Relaxed structures from a DFT study of an N vacancy near the interface of Si3N4 on the polar faces of Al0.25Ga0.75N

They can include metastable forms and reference structures, such as a clean host or a free molecule. Learned potentials proposed many of the starting structures, and made any amorphous part.

A reaction's end (Al20Ga55H22N145Si50, charge +2), relaxed in HSE06:
292
Lattice="11.4786 0 0 -0.4415 11.4701 0 -0.3003 -0.2072 23.7841" pbc="T T T"
H 7.292 10.355 0.014
N 10.198 1.216 0.475
N 0.016 6.642 0.505
N 9.176 4.414 0.666
N 6.107 5.032 0.721
N 6.992 1.993 0.792
N 3.826 2.743 0.813
N 0.745 3.543 0.824
N 5.254 8.093 0.845
N 2.132 8.954 0.794
N 10.563 9.699 0.82
N 4.308 11.098 0.765
N 8.295 7.387 0.907
N 1.637 0.442 0.952
N 7.472 10.444 1.002
Ga 8.747 2.503 1.234
Ga 2.544 4.075 1.23
Al 0.392 1.68 1.349
N 3.091 5.851 1.254
Al 4.889 6.325 1.35
Ga 1.685 7.168 1.291
Ga 10.115 7.886 1.324
Al 9.249 10.987 1.315
Ga 6.539 0.291 1.42
Ga 3.365 0.895 1.421
Ga 5.705 3.209 1.379
Ga 10.93 4.896 1.38
Ga 7.85 5.584 1.428
Al 0.829 10.222 1.415
Ga 6.997 8.663 1.537
Ga 3.91 9.36 1.483
N 8.799 2.525 3.246
Al 3.086 5.943 3.176
N 9.229 10.945 3.233
N 0.36 1.767 3.266
N 5.667 3.336 3.337
N 10.962 4.861 3.295
N 4.891 6.369 3.289
N 1.703 7.166 3.318
N 10.102 7.849 3.285
N 0.863 10.092 3.322
N 6.526 0.216 3.367
N 3.496 0.962 3.369
N 7.826 5.555 3.352
N 6.947 8.628 3.444
N 3.895 9.323 3.406
N 2.592 4.108 3.529
Ga 1.688 0.455 3.924
Ga 10.089 1.241 3.947
Ga 7.013 2.018 3.928
Ga 10.545 9.657 3.932
Ga 3.979 2.701 4.009
Ga 0.711 3.507 3.979
Ga 9.188 4.296 3.953
Al 6.093 5.067 3.967
Ga -0.041 6.62 3.989
Ga 8.327 7.352 3.974
Al 5.222 8.095 4.015
Al 2.139 8.878 3.997
Ga 7.454 10.445 3.974
Ga 4.353 11.143 4.036
H 2.643 4.46 4.502
N 6.078 5.046 5.846
N 1.698 0.464 5.889
N 10.105 1.234 5.893
N 6.987 1.96 5.894
N 3.892 2.761 5.935
N 0.806 3.571 5.922
N 9.253 4.308 5.896
N -0.012 6.558 5.932
N 8.331 7.357 5.905
N 5.157 8.088 5.888
N 2.162 8.836 5.894
N 10.535 9.651 5.879
N 7.414 10.446 5.92
N 4.363 11.123 5.98
Al 6.547 0.211 6.54
Ga 8.763 2.5 6.522
Al 10.983 4.804 6.542
Ga 7.86 5.562 6.506
Ga 4.703 6.273 6.538
Ga 10.097 7.883 6.545
Ga 6.962 8.63 6.514
Al 3.894 9.356 6.537
Ga 3.452 0.959 6.586
Ga 0.392 1.741 6.577
Ga 5.677 3.257 6.551
Ga 2.604 4.079 6.627
Al 1.662 7.151 6.562
Ga 0.818 10.158 6.565
Ga 9.205 10.918 6.553
N 6.534 0.213 8.436
N 10.991 4.787 8.425
N 7.819 5.548 8.431
N 1.721 7.092 8.408
N 6.937 8.619 8.447
N 3.918 9.324 8.416
N 3.423 0.997 8.533
N 0.416 1.7 8.531
N 8.756 2.499 8.454
N 5.628 3.279 8.495
N 2.608 3.999 8.539
N 4.815 6.306 8.487
N 10.103 7.905 8.474
N 0.844 10.188 8.523
N 9.209 10.91 8.495
Ga 9.192 4.306 9.042
Ga 8.306 7.354 9.029
Al 5.218 8.086 9.044
Ga 10.083 1.23 9.122
Ga 6.982 1.993 9.107
Al 3.907 2.744 9.14
Al 6.104 5.025 9.071
Ga 3.022 5.814 9.137
Ga -0.056 6.595 9.056
Ga 2.156 8.868 9.141
Ga 7.423 10.404 9.096
Ga 4.313 11.128 9.082
Al 1.715 0.451 9.186
Ga 0.827 3.507 9.169
Ga 10.554 9.691 9.209
N 8.34 7.375 10.929
N 5.208 8.078 10.925
N 3.905 2.756 11.024
N 9.193 4.308 10.958
N 6.125 4.992 10.955
N -0.021 6.635 10.964
N 4.263 11.04 11.013
N 1.683 0.445 11.098
N 10.065 1.289 11.057
N 7.037 1.975 11.067
N 0.814 3.489 11.148
N 2.962 5.837 11.063
N 2.176 8.802 11.09
N 7.428 10.404 11.051
N 10.554 9.749 11.215
Ga 6.464 0.162 11.604
Al 8.785 2.574 11.59
Ga 10.962 4.859 11.551
Ga 7.858 5.614 11.598
Ga 4.784 6.265 11.579
Ga 10.093 7.896 11.619
Ga 6.981 8.59 11.578
Al 3.928 9.258 11.623
Ga 3.471 0.955 11.727
Al 0.348 1.697 11.667
Ga 5.672 3.221 11.654
Al 1.665 7.067 11.697
Ga 2.603 4.048 11.806
Ga 9.126 11.023 11.772
Ga 0.939 10.112 11.886
H 0.225 1.486 13.241
H 3.69 1.103 13.304
N 6.098 0.02 13.434
N 8.943 2.941 13.393
N 10.795 5.193 13.468
N 8.077 5.761 13.505
N 5.012 6.094 13.468
N 9.986 7.807 13.505
N 6.976 8.269 13.459
N 1.387 7.151 13.56
N 4.055 8.68 13.565
N 5.576 3.131 13.745
N 2.953 4.272 13.673
N 9.024 -0.003 13.811
N 1.573 9.827 13.819
H -0.019 4.529 13.893
Si 9.15 4.559 13.944
H 6.546 3.387 13.962
Si 8.391 7.403 14.016
H 4.262 9.612 13.959
Si -0.219 6.835 14.125
Si 5.486 7.605 14.053
Si 4.553 4.644 14.23
H 0.453 2.643 14.318
Si 2.38 8.341 14.324
H 9.322 10.976 14.365
Si 5.619 1.347 14.469
Si 6.96 11.186 14.495
Si 8.845 1.721 14.577
N 0.557 3.385 15.019
Si 2.176 3.898 15.137
Si 0.9 10.604 15.115
N 7.269 1.381 15.162
N 1.532 0.804 15.387
N 10.676 10.651 15.535
N 9.205 4.311 15.61
N 3.374 2.74 15.721
N 8.462 7.848 15.721
N 4.665 0.471 15.777
N 10.103 1.835 15.777
N 5.687 7.648 15.763
N 6.588 10.172 15.792
N -0.387 6.785 15.875
Si 10.619 3.455 16.035
N 4.706 4.832 15.961
N 2.807 8.045 16.015
Si -0.092 0.807 16.138
Si 3.03 1.178 16.15
H 9.041 5.102 16.216
N 1.947 5.248 16.264
Si 7.033 8.584 16.293
Si 9.805 7.58 16.751
Si 4.372 7.929 16.752
N 1.284 10.023 16.753
Si 5.27 10.86 16.776
H 6.414 2.051 16.927
Si 4.537 3.342 16.852
Si 0.492 5.747 17.009
Si 3.441 5.391 17.062
Si -0.366 10.195 17.151
Si 2.511 9.164 17.445
N 4.244 9.575 17.387
N 11.07 4.213 17.478
N 5.693 2.355 17.587
H 6.807 6.047 17.696
N 2.597 1.351 17.798
N 10.302 8.911 17.794
N -0.143 0.31 17.865
N 9.402 6.43 17.947
N 6.852 0.114 18.033
N 4.05 6.703 17.959
N 7.082 8.763 18.01
N 3.502 4.006 18.076
H 2.017 0.622 18.186
N 0.604 6.741 18.447
H 8.769 2.141 18.484
Si 7.93 5.993 18.645
Si 7.372 10.354 18.73
Si 2.666 2.731 18.794
Si 10.067 3.889 18.91
Si 5.922 1.269 19.002
N 9.649 2.207 18.989
N 8.359 4.428 19.195
Si 10.566 6.514 19.227
N 2.111 8.846 19.188
Si 10.361 0.68 19.269
N 8.977 10.667 19.363
Si 10.111 9.296 19.489
Si 6.498 8.122 19.564
Si 4.272 6.284 19.669
N 4.984 -0.062 19.814
N 1.288 3.031 19.824
Si 1.606 7.267 19.779
N 10.932 4.982 19.948
N 3.779 2.306 20.012
N 5.427 4.911 20.04
N 2.564 5.862 20.137
N 7.493 6.857 20.1
N 4.893 7.925 20.127
N 6.383 2.482 20.222
N 9.898 7.773 20.177
N 6.638 9.75 20.172
Si 7.104 4.045 20.272
N 2.138 0.314 20.366
Si 1.716 10.059 20.423
Si 1.134 4.663 20.455
N -0.026 9.883 20.451
Si 3.77 0.732 20.643
Si 4.887 3.37 20.595
Si 4.785 9.736 20.646
Si 1.127 1.596 20.893
N 10.988 0.934 21.001
H -0.384 10.694 20.965
Si 8.681 7.375 21.308
H 0.156 8.231 21.35
N 0.698 7.367 21.404
N 3.141 9.885 21.525
Si 7.263 10.08 21.764
N 8.375 0.267 22.026
N 7.352 4.311 22.016
N 0.788 4.835 22.194
N 9.533 6.023 22.205
N 8.193 8.729 22.19
H 7.566 0.821 22.324
N 4.073 0.937 22.329
N 4.501 3.654 22.263
N 5.534 10.139 22.261
Si 9.811 1.244 22.356
N 1.659 2.298 22.395
N 10.105 3.032 22.379
H 5.46 6.147 22.385
Si -0.189 6.239 22.447
Si 8.954 4.406 22.669
Si 5.781 4.748 22.739
Si 4.057 10.825 22.791
Si 3.425 2.405 22.85
Si 0.342 3.344 22.857
H 5.015 8.016 23.617
H 1.905 8.779 23.558
H 10.21 9.473 23.581
H 7.943 7.361 23.682
